* Bi3Se4 (R-3m): LDA D(E) averaged from about 0.4 eV below to about 0.4 eV above EF 0.400 states/eV per atom
* CaNi4Ga8 (C2/m), Zn substituting for Ni, 1 in 8: r²SCAN+rVV10 D(E) averaged from about 0.4 eV below to about 0.4 eV above EF 0.321 states/eV per atom
* CrIr3 (Pm-3m): BEEF-vdW D(E) averaged from about 0.4 eV below to about 0.4 eV above EF 0.792 states/eV per atom, electron spin polarization in an energy window around EF 37.15 %, highest spin moment of any atom 1.800 μ_B
* Ag7Cu2 (C2/m), V_{Ag} (q = 0) (site 3 of 4), simulation box of 36 atoms: PBEsol D(E) averaged from about 0.4 eV below to about 0.4 eV above EF 0.298 states/eV per atom
* Co2WSi2 (I4/mmm): HSE06 D(E) averaged from about 0.4 eV below to about 0.4 eV above EF 0.404 states/eV per atom
* WAu9Sn2 (P1), closely spaced impurity pair: HSE06 D(E) averaged from about 0.4 eV below to about 0.4 eV above EF 0.319 states/eV per atom
* ZrPtGa (P-62c), Hf_{Zr}, 1 out of 12: r2SCAN D(E) averaged from about 0.4 eV below to about 0.4 eV above EF 0.342 states/eV per atom
* TaS2 (R-3m), Na substituting for Ta, 1 in 8: HSE06+D3(BJ) D(E) averaged from about 0.4 eV below to about 0.4 eV above EF 0.266 states/eV per atom
* Ca3Ni7B2 (C2/m), Fe_{Ni} (12-fold site), 1 out of 21: r2SCAN D(E) averaged from about 0.4 eV below to about 0.4 eV above EF 0.416 states/eV per atom, electron spin polarization in an energy window around EF -11.38 %, total spin moment per cell 2.11 μ_B, highest spin moment of any atom 2.246 μ_B
* hexagonal ZrO (P-62m), La substituting for Zr (6-fold site), 1 in 18: HISS D(E) averaged from about 0.4 eV below to about 0.4 eV above EF 0.142 states/eV per atom
* Pt3SSe3Te2 (Cm): r2SCAN D(E) averaged from about 0.4 eV below to about 0.4 eV above EF 0.215 states/eV per atom
* purple gold (AuAl2): SCAN D(E) averaged from about 0.4 eV below to about 0.4 eV above EF 0.286 states/eV per atom
* ζ′-Au5Sn, Y_{Au} (next to 10 Au and 2 Sn), 1 out of 20: PBEsol D(E) averaged from about 0.4 eV below to about 0.4 eV above EF 0.323 states/eV per atom
* Ag4SnBi (F-43m), V_{Ag} (q = 0), simulation box of 24 atoms: LDA D(E) averaged from about 0.4 eV below to about 0.4 eV above EF 0.359 states/eV per atom
* SrCuGe (P63/mmc), neutral Ge-on-Cu antisite, 24-atom cell: r²SCAN+SOC D(E) averaged from about 0.4 eV below to about 0.4 eV above EF 0.397 states/eV per atom
* MoP (molybdenum phosphide) (P3m1), As_{Mo}, 1 out of 18: r²SCAN+SOC D(E) averaged from about 0.4 eV below to about 0.4 eV above EF 0.395 states/eV per atom
* B2 RhAl (Pm-3m), Pb substituting for Rh, 1 in 16: HSE06 D(E) averaged from about 0.4 eV below to about 0.4 eV above EF 0.280 states/eV per atom
* Ti2Al (I4/mmm), Zn_{Al}, 1 out of 9: r2SCAN D(E) averaged from about 0.4 eV below to about 0.4 eV above EF 0.737 states/eV per atom
* InAl5N4P2 (Cm), V_{Al} (q = 0) (site 1 of 5), simulation box of 36 atoms: PBEsol D(E) averaged from about 0.4 eV below to about 0.4 eV above EF 0.060 states/eV per atom
* YAu2Si2 (I4/mmm): LDA D(E) averaged from about 0.4 eV below to about 0.4 eV above EF 0.250 states/eV per atom
* ScPd5Sb (P4/mmm), V_{Pd} (q = 0) (12-fold site), simulation box of 28 atoms: AM05 D(E) averaged from about 0.4 eV below to about 0.4 eV above EF 0.279 states/eV per atom
* Ga2NAs (Pm), As_{N} (q = 0) (site 2 of 3), simulation box of 24 atoms: HISS D(E) averaged from about 0.4 eV below to about 0.4 eV above EF 0.032 states/eV per atom
* TaWS4 (R3m), Bi substituting for S (site 4 of 4), 1 in 16: LDA D(E) averaged from about 0.4 eV below to about 0.4 eV above EF 0.288 states/eV per atom
* CoNi2Sb (P4/mmm), Sn substituting for Sb, 25% Sn: TASK D(E) averaged from about 0.4 eV below to about 0.4 eV above EF 0.931 states/eV per atom
* Y2PdGa (Fm-3m): HISS D(E) averaged from about 0.4 eV below to about 0.4 eV above EF 0.448 states/eV per atom
* Zr5Ni2 (P-1), neutral Ni-on-Zr antisite (site 3 of 3), 28-atom cell: r²SCAN+SOC D(E) averaged from about 0.4 eV below to about 0.4 eV above EF 1.042 states/eV per atom
* Mg3AgCu2 (P4/mmm): r²SCAN-L D(E) averaged from about 0.4 eV below to about 0.4 eV above EF 0.301 states/eV per atom
* TcF2Cl2 (Cmmm), Tc_{Cl} (q = 0), simulation box of 30 atoms: rVV10 D(E) averaged from about 0.4 eV below to about 0.4 eV above EF 0.811 states/eV per atom
* TiPtSi (P63mc), Au_{Pt}, 1 out of 12: r²SCAN+SOC D(E) averaged from about 0.4 eV below to about 0.4 eV above EF 0.433 states/eV per atom
* Y6SiTe3S2 (C2/m), V_{S} (q = 0), simulation box of 36 atoms: rev-vdW-DF2 D(E) averaged from about 0.4 eV below to about 0.4 eV above EF 0.419 states/eV per atom
* Y3Au2Ag (P4/mmm): PBEsol D(E) averaged from about 0.4 eV below to about 0.4 eV above EF 0.716 states/eV per atom
* Co2HfSi2 (I4/mmm), In_{Hf}, In doping level: 20%: optB86b-vdW D(E) averaged from about 0.4 eV below to about 0.4 eV above EF 0.568 states/eV per atom